Crystal, Space group, Theory, ω_max(Γ) of the simulation cell [cm⁻¹]
LaZnAl2Ge, Fmm2, PET-OMAD-S (machine-learned potential), 309.4